r2SCAN meta-GGA run on Ca2Ti2As2OCl2 (space group I4/mmm), +1.5% biaxial strain in the (001) plane, other dimensions held finished: electronic DOS in a window of about ±0.2 eV centered on the Fermi energy = 0.238 states/eV per atom, spin polarization near the Fermi level = 61.36 %, largest local magnetic moment (spin contribution) = 0.705 Bohr magnetons